Calculated properties

BEEF-vdW (Quantum ESPRESSO) gives O$_2$ on an adsorbate-free zinc monolayer supported on the ruthenium (0001) surface a O2 dissociation barrier of 0.00 eV, a O2 dissociative adsorption energy of -3.57 eV and a work function before O2 arrives of 4.67 eV.

the mean of r2SCAN and BEEF-vdW gives O$_2$ on a one-atom-thick Os overlayer on Cu(111) (strained by +4%, O adatoms at 3/4 ML) a O2 dissociation barrier of 0.99 eV, a O2 dissociative adsorption energy of -2.73 eV and a work function before O2 arrives of 6.42 eV.

r2SCAN (VASP) gives O$_2$ on (0001)-oriented rhenium strained by -4.8%, with an oxygen adlayer of 3/4 monolayer a O2 dissociation barrier of 0.46 eV, a O2 dissociative adsorption energy of -5.94 eV and a work function before O2 arrives of 6.41 eV.

PET-MAD (a learned potential) predicts that O$_2$ on a Zn monolayer on Ir(111) with 1/4 ML of preadsorbed O has a O2 dissociation barrier of 0.00 eV and a O2 dissociative adsorption energy of -6.49 eV.

BEEF-vdW (Quantum ESPRESSO) gives O$_2$ on the cobalt (0001) surface at an oxygen coverage of 3/8 monolayer (oxygen placed away from the pair) a O2 dissociation barrier of 0.00 eV, a O2 dissociative adsorption energy of -2.50 eV and a work function before O2 arrives of 6.37 eV.

PET-MAD (a learned potential) gives O$_2$ on a Pt monolayer on Ru(0001) with 1/4 ML of preadsorbed O a O2 dissociation barrier of 0.00 eV and a O2 dissociative adsorption energy of -1.49 eV.

the mean of r2SCAN and BEEF-vdW predicts that O2 on a monolayer of Re on Os(0001) at -4% strain, with oxygen at 1/2 ML has a O2 dissociation barrier of 0.21 eV, a O2 dissociative adsorption energy of -5.67 eV and a work function before O2 arrives of 6.05 eV.

PET-MAD (a learned potential) gives O2 on Tc(0001) at -4.5% strain, with oxygen at 3/4 ML a O2 dissociation barrier of 0.00 eV and a O2 dissociative adsorption energy of -7.49 eV.

BEEF-vdW (Quantum ESPRESSO) predicts that O$_2$ on the zirconium (0001) surface at an oxygen coverage of 3/8 monolayer (oxygen placed away from the pair) has a O2 dissociation barrier of 0.00 eV and a O2 dissociative adsorption energy of -11.0 eV.

PET-MAD (a learned potential) predicts that O2 on a monolayer of Os on Rh(111), with oxygen at 3/4 ML has a O2 dissociation barrier of 0.00 eV and a O2 dissociative adsorption energy of -4.92 eV.

the mean of r2SCAN and BEEF-vdW gives O$_2$ on W(110) in the presence of 1/2 ML of O adatoms a O2 dissociation barrier of 0.00 eV, a O2 dissociative adsorption energy of -7.08 eV and a work function before O2 arrives of 5.26 eV.

PET-MAD (a learned potential) gives O2 on a monolayer of Os on Pd(111), with oxygen at 3/4 ML a O2 dissociation barrier of 0.00 eV and a O2 dissociative adsorption energy of -4.81 eV.

PET-MAD (a learned potential) predicts that O$_2$ on 1 ML Rh/Ir(111) with 3/8 ML coadsorbed oxygen (beside the pair) has a O2 dissociation barrier of 0.00 eV and a O2 dissociative adsorption energy of -4.12 eV.

PET-MAD (a learned potential) predicts that O$_2$ on Ru(0001) with no preadsorbed species has a O2 dissociation barrier of 0.00 eV and a O2 dissociative adsorption energy of -7.26 eV.

PET-MAD (a learned potential) gives O2 on Be(0001) at +2% strain, with oxygen at 3/4 ML a O2 dissociation barrier of 0.00 eV and a O2 dissociative adsorption energy of -12.0 eV.

PET-MAD (a learned potential) predicts that O$_2$ on (111)-oriented iridium strained by +10%, with an oxygen adlayer of 3/4 monolayer has a O2 dissociation barrier of 0.00 eV and a O2 dissociative adsorption energy of -2.25 eV.

BEEF-vdW (VASP) gives O$_2$ on (0001)-oriented osmium strained by -3%, with an oxygen adlayer of 3/4 monolayer a O2 dissociation barrier of 1.3 eV, a O2 dissociative adsorption energy of -1.29 eV and a work function before O2 arrives of 6.41 eV.

HSE06 (VASP) gives O$_2$ on the bare Au(111) surface strained by +4% a O2 dissociation barrier of 1.9 eV, a O2 dissociative adsorption energy of 0.127 eV and a work function before O2 arrives of 5.19 eV.

HSE06 (VASP) gives O2 on a monolayer of Rh on Pt(111), with oxygen at 3/8 ML, away from the pair a O2 dissociation barrier of 0.00 eV, a O2 dissociative adsorption energy of -3.72 eV and a work function before O2 arrives of 6.32 eV.

the mean of r2SCAN and BEEF-vdW predicts that O$_2$ on the nickel (111) surface at an oxygen coverage of 3/8 monolayer (oxygen placed away from the pair) has a O2 dissociation barrier of 0.00 eV, a O2 dissociative adsorption energy of -1.70 eV and a work function before O2 arrives of 6.41 eV.

PET-MAD (a learned potential) gives O$_2$ on a Ru monolayer on Re(0001) with 3/4 ML of preadsorbed O a O2 dissociation barrier of 0.00 eV and a O2 dissociative adsorption energy of -4.34 eV.

r2SCAN (our DFT code, free layers: 2, k points: 12, layers: 4, vacuum ang: 20) gives O$_2$ on the titanium (0001) surface at an oxygen coverage of 3/8 monolayer (oxygen placed away from the pair) a O2 dissociation barrier of 0.00 eV, a O2 dissociative adsorption energy of -11.8 eV and a work function before O2 arrives of 4.33 eV.

BEEF-vdW (Quantum ESPRESSO) gives O$_2$ on an Os monolayer on Zn(0001) with 3/4 ML of preadsorbed O a O2 dissociation barrier of 1 eV and a O2 dissociative adsorption energy of -2.01 eV.

HSE06 (VASP) predicts that O$_2$ on a Pt monolayer on Au(111) with 1/4 ML of preadsorbed O has a O2 dissociation barrier of 1.5 eV, a O2 dissociative adsorption energy of -1.30 eV and a work function before O2 arrives of 5.83 eV.

PET-MAD (a learned potential) predicts that O$_2$ on a one-atom-thick Re overlayer on Ir(111) (strained by -3%, O adatoms at 3/4 ML) has a O2 dissociation barrier of 0.00 eV and a O2 dissociative adsorption energy of -6.95 eV.

PET-MAD (a learned potential) gives O$_2$ on Pd(111) in the presence of 3/4 ML of O adatoms a O2 dissociation barrier of 1.4 eV and a O2 dissociative adsorption energy of 0.151 eV.

PET-MAD (a learned potential) predicts that O$_2$ on 1 ML Cu/Ru(0001) with 3/8 ML coadsorbed oxygen (beside the pair) has a O2 dissociation barrier of 0.00 eV and a O2 dissociative adsorption energy of -2.12 eV.

PET-MAD (a learned potential) gives O$_2$ on a Rh monolayer on Ru(0001) with 1/4 ML of preadsorbed O a O2 dissociation barrier of 0.00 eV and a O2 dissociative adsorption energy of -4.35 eV.

the mean of r2SCAN and BEEF-vdW gives O$_2$ on an adsorbate-free palladium monolayer supported on the platinum (111) surface a O2 dissociation barrier of 0.00 eV, a O2 dissociative adsorption energy of -2.24 eV and a work function before O2 arrives of 5.22 eV.

r2SCAN (VASP) predicts that O$_2$ on an Os monolayer on Ir(111) with 3/4 ML of preadsorbed O has a O2 dissociation barrier of 0.40 eV, a O2 dissociative adsorption energy of -2.70 eV and a work function before O2 arrives of 5.93 eV.